Simulation summary

formula, symmetry, system, functional, average volume per atom [Å3/atom]
V2Pt3, Cmmm, -, r2SCAN+D4, 14.4
CeFe2P2, I4/mmm, -, r²SCAN, 14.9
CoFe₃O₆ (cobalt iron oxide), "P-1, No. 2", -, r2SCAN+U, 10.1
CuTcO4, R3, -, r²SCAN, 20.7
RbFeBr₂F, "I4/mmm, No. 139", -, r²SCAN, 36.5
Tl₃ScF₆ (thallium scandium fluoride), "C2/m, No. 12", spin-paired calculation, r²SCAN, 18.1
CaMn2N2, I4/mmm, -, r²SCAN, 12.5
ordered BSe₀.₂S₀.₈, "C2/m, No. 12", -, r²SCAN, 15.5